First-principles data

ordered Sn0.5Si0.5O2 (Cmmm, orthorhombic) was studied in HSE06, where its calculated direct band gap equals 4.024 eV.
Within PBEsol, InGa2P3 (P3m1, trigonal) is found to have a calculated direct band gap of 0.940 eV.